crystal & symmetry & system & method & remark & result \\
\hline
beta-Si$_{3}$N$_{4}$ (0001) surface, 6.0 NH$_{2}$/nm² + 6.0 NH/nm² & - & reaction N-SiH2I* + NH3 → N-SiH2(NH2)* + HI (co-reactant's ligand exchange; following N-H* + SiH2I2 → N-SiH2I* + HI; the grafted Si is bonded to one NH of the surface), cell cross-section 1.50 nm² parallel to the surface & ωB97M-V//r2SCAN+rVV10 & r2SCAN+rVV10 missed its lab check on barriers & E$_{a}$ from the adsorbed state 0.41 eV; relative energy of the transition state (zero = separated reactants) 0.10 eV; barrier for the back reaction of the adsorbed products 0.63 eV; overall activation energy, largest rise from any state to a later one, with desorption included 0.98 eV \\
interstitial-type H defect near the interface of an orthorhombic Hf$_{0.5}$Zr$_{0.5}$O$_{2}$(100) layer on non-crystalline SiO$_{2}$ & - & 4.0 Å into the orthorhombic Hf0.5Zr0.5O2 from interface 2, bonded to 1 O at charge +1, bonded to 2 Hf + 1 Zr at charge -1 & HSE06 & one site in one model; the H stays a proton, with its electrons on the stack's own atoms & total spin magnetization in charge state 0 1 μB; minimum bond length at the H atom (H–O bond), charge state 0 0.968 Å; IAO charge of the H atom, charge state 0 0.35 e; Hirshfeld spin moment of the Zr atom carrying the most spin, charge state 0 0.44 μB \\
interstitial Mo in amorphous Nb$_{2}$O$_{5}$ & - & q = +6, mean over supercells & r2SCAN & not checked against measurements; a learned potential made the glass; a saddle is unconfirmed; a lower path may be missing & activation barrier for moving 10 Å from the ground-state site 4.34 eV \\
V_O–Cl complex near the a-SiO$_{2}$/a-InGaZnO$_{4}$ interface & - & 1.6 Å from interface 1 on the amorphous SiO$_{2}$ side & r2SCAN & one site in one model; a nearby site is lower; a lower state of another sort isn't counted; includes a wider rearrangement of the stack; not checked against measurements & energy gain on capture of a free Cl atom (positive if bound) without change of the charge state +1 5.99 eV \\
the reaction Co(CO)2* → Co(CO)* + CO* on Co/Si-terminated CoSi(100) & - & - & harmonic transition-state theory on optB88-vdW//rev-vdW-DF2 & the same calculation in rev-vdW-DF2 missed its lab check on barriers; no saddle was found on the path & log10 k$_{fwd}$ (s⁻¹) at 200 °C 9.5; log10 k$_{fwd}$ (s⁻¹) at 300 °C 10.3; log10 k$_{fwd}$ (s⁻¹) at 400 °C 10.8; log10(k$_{rev}$/s⁻¹) at 300 °C, per site at unit coverages 11.0 \\
Ge-doped anatase TiO$_{2}$ (1 Ge replacing Ti per 16 f.u.) & - & equilibrium P-4m2 lattice, parent anatase cell axes ordered so that a ≤ b & PBEsol on r2SCAN+rVV10 geometries & not checked against measurements & average Born effective charge of Ti along the a axis 6.43 e; mean Born effective charge Z*$_{bb}$ of Ti 6.43 e; mean Z*$_{cc}$(Ti) 5.66 e; average Born effective charge of Ge along the a axis 5.05 e; mean Born effective charge Z*$_{bb}$ of Ge 5.05 e; mean Z*$_{cc}$(Ge) 4.62 e \\
Mo(321) with adsorbed MoOF$_{3}$ & - & - & rev-vdW-DF2 & - & adsorption-induced change in zero-point energy 0.02 eV; total net Bader charge summed over the adsorbate atoms -2.03 e; adsorption-induced work function shift Δφ for a surface area of 1.11 nm² per adsorbate 0.26 eV; highest harmonic wavenumber of the adsorbate 500 cm-1 \\
platinum & Fm-3m & H adatom on the (111) surface, unreconstructed stepped (332) surface, 12.8 Å wide terraces, close-packed B steps with triangular microfacets, H adsorbed in hcp hollows at the terrace center every 8.3 Å parallel to the step, each bound to 3 terrace Pt & RPBE on rescaled PBEsol geometries & not checked against measurements; a single point with large forces left, so relaxing it would change the energy & relative energy ΔE with respect to the most favorable terrace site 0.11 eV \\